DFT results

| Compound | Symmetry | Case | Functional | Remark | Surface formation energy [J/m^2] |
|---|---|---|---|---|---|
| La12Ni6Pb | Im-3 | (411) surface, no spin | r²SCAN | - | 0.91 |
| (104) Sc₄AuAl₃ surface | P4/mmm, No. 123 | - | r²SCAN | - | 1.23 |
| (012) C₆O₂F₄ surface | P2₁/c, No. 14 | - | r2SCAN+rVV10 | - | 0.19 |
| Bi₂O₂(SO₄) | C2/c, No. 15 | (201̄) facet | r2SCAN+rVV10 | - | 0.66 |
| (001) Sr₄Zr₃O₁₀ surface | I4/mmm, No. 139 | - | r²SCAN | - | 0.89 |
| (021) Fe₅Co surface | Cmmm, No. 65 | - | r²SCAN | - | 2.76 |
| (101̄4) Sc₃Ni₈Ag surface | R3m, No. 160 | - | r²SCAN | - | 2.09 |
| (101̄4) BaAl₂Sb₂O₇ surface | R32, No. 155 | - | r²SCAN | perhaps lowered by a distortion | 0.90 |